First-principles data

[r2SCAN+D3(BJ)] magnesium zinc lead bromide (MgZnPb₂Br₈) (space group C2/m), -4.5% uniaxial strain along [010], other dimensions held: ΔE vs. the undeformed cell = 9.367 meV per atom, tension-positive uniaxial stress = -2.310 GPa
[r²SCAN] GeK₃Se₃ (space group C2/m), -3.6% biaxial strain in the (010) plane, other dimensions held (remark: doubtful: two programs disagree under PBEsol): ΔE vs. the undeformed cell = 15.10 meV per atom
[PET-OMat-S (machine-learned potential)] Pb-Sn compound PbSn (space group R3̄m), -3% uniaxial strain along [1-100], other dimensions held: ΔE vs. the undeformed cell = 5.738 meV per atom, tension-positive uniaxial stress = -1.555 GPa
[TPSS] t-hafnium oxide, +1.8% shear strain between [001] and [110]: ΔE vs. the undeformed cell = 0.391 meV per atom, σ_shear = 0.621 GPa
[HSE] Al2NP (space group R3m), -4.5% biaxial strain in the (0001) plane, other dimensions held: ΔE vs. the undeformed cell = 58.04 meV per atom, mean in-plane normal stress in the tension-positive convention = -15.26 GPa
[GFN1-xTB (tight binding)] Be₄OSe₃ (space group P4̄3m), +2% uniaxial strain along [110]: ΔE vs. the undeformed cell = 2.788 meV per atom, tension-positive uniaxial stress = 2.972 GPa
[GFN1-xTB (tight binding)] RuO2 (space group P42/mnm), +1.12% shear strain between [100] and [001]: ΔE vs. the undeformed cell = 0.312 meV per atom, σ_shear = 0.822 GPa
[r²SCAN] AlBP₂ (space group P3m1), +1% uniaxial strain along [1-100]: ΔE vs. the undeformed cell = 0.916 meV per atom, tension-positive uniaxial stress = 1.878 GPa
[PET-OMat-S (machine-learned potential)] Hg₂S₂Te₃Zn₃ (space group R3m), +0.5% biaxial strain in the (10-10) plane: ΔE vs. the undeformed cell = 0.282 meV per atom, mean in-plane normal stress in the tension-positive convention = 0.349 GPa
[rigid-ion Morse (force field)] alpha-quartz GeO2 (space group P3121), +6.75% shear strain between [1-100] and [11-20]: ΔE vs. the undeformed cell = 7.158 meV per atom, σ_shear = 2.057 GPa
[GGA-PBEsol] wolframite-type scandium tantalate (space group P2/c), -0.75% biaxial strain in the (010) plane: ΔE vs. the undeformed cell = 1.307 meV per atom, mean in-plane normal stress in the tension-positive convention = -2.419 GPa
[MACE-MPA-0 (machine-learned potential)] zinc cadmium oxide (ZnCdO₂) (space group P4/mmm), +3.6% uniaxial strain along [001]: ΔE vs. the undeformed cell = 5.525 meV per atom, tension-positive uniaxial stress = 3.916 GPa
[GGA-PBEsol] orthorhombic lanthanum tantalate, -1.5% biaxial strain in the (100) plane: ΔE vs. the undeformed cell = 4.126 meV per atom, mean in-plane normal stress in the tension-positive convention = -3.321 GPa
[MACE-MPA-0 (machine-learned potential)] ferroelectric lithium niobate, +3.6% shear strain between [0001] and [1-100]: ΔE vs. the undeformed cell = 1.539 meV per atom, σ_shear = 1.247 GPa
[r2SCAN+D3(BJ)] hafnium molybdate (space group P3̄m1), -1.2% biaxial strain in the (0001) plane: ΔE vs. the undeformed cell = 1.749 meV per atom, mean in-plane normal stress in the tension-positive convention = -1.459 GPa
[PET-OMAD-S+D3(BJ) (machine-learned potential)] silver tantalum chloride (AgTaCl₆) (space group R3̄), +1.5% biaxial strain in the (0001) plane: ΔE vs. the undeformed cell = 1.457 meV per atom, mean in-plane normal stress in the tension-positive convention = 0.646 GPa